Within r2SCAN+rVV10, intermetallic Pt3Pd4Sn in No. 12 is found to have a theoretical bandgap of 0.0 eV. CaAg2GeS4 in No. 121 was studied in r²SCAN, where its theoretical minimum direct band gap equals 0.947 eV. HfCr3C2N2 in No. 166 was studied in PBEsol (remark: not the ground state; doubtful), where its calculated density equals 8.566 g cm⁻³, its c equals 28.65 Å and its mean distance d_avg of the 6 nearest atoms from the Cr site equals 2.067 Å. the hafnium tungsten selenide HfWSe4 in No. 10 (under biaxial strain of +2.25% in the (001) plane) was studied in TASK, where its density of electronic states g(E) within roughly 0.2 eV on either side of the Fermi level equals 0.564 states/eV per atom. Within r²SCAN, Cu3Pb3Se5Te in P3m1 (on the lattice of Sn3Pb3Se5Te) is found to have a mean distance to the closest neighbouring atom of 2.810 Å and a mean distance d_avg of the 6 nearest atoms from the Cu site of 2.811 Å. the lanthanum titanium oxide La3TiO in No. 221 was studied in PBEsol+DMFT, where its largest persistent d-electron local moment in the paramagnet equals 0.671 μ_B, its max. instantaneous d moment equals 1.781 μ_B and its effective mass enhancement equals 1.342. the copper scandium aluminum selenide Cu2ScAlSe4 in No. 121 was studied in r²SCAN, where its me* equals 1.00 mₑ. Within TM, the tantalum tungsten vanadium sulfide Ta2WVS8 in No. 44 is found to have a density of electronic states g(E) within roughly 0.4 eV on either side of the Fermi level of 0.538 states/eV per atom. Within r2SCAN-L, the praseodymium iron silicide PrFeSi in No. 129 is found to have a density of electronic states g(E) within roughly 0.2 eV on either side of the Fermi level of 0.928 states/eV per atom. Within r²SCAN, InGaAl3Sb5 in R3m (R3m order with 14% unlike pairs) is found to have an average volume per atom of 30 Å³ per atom. Within HSE06, Ni2Cu7 in P-31m is found to have a theoretical bandgap of 0.0 eV. Within BEEF-vdW, V5Zn2Al in I4/mmm is found to have a formation enthalpy of -0.1 eV atom⁻¹. Within SevenNet-l3i5 (machine-learned potential), the strontium tantalum oxide Sr6TaO8 in No. 225 (under biaxial strain of -3% in the (001) plane) is found to have a strain energy Es of 14.62 meV/atom and an average in-plane stress (tensile positive) of -4.630 GPa. Within r²SCAN, intermetallic Mg2Sc2Nb in No. 139 is found to have a formation enthalpy of 0.0 eV atom⁻¹. Within r²SCAN, BaSbAsO6 in No. 149 is found to have a bulk modulus B of 109 GPa. Within WC, the zirconium titanium niobium antimonide ZrTiNbSb in No. 139 is found to have a density of electronic states g(E) within roughly 0.2 eV on either side of the Fermi level of 0.720 states/eV per atom.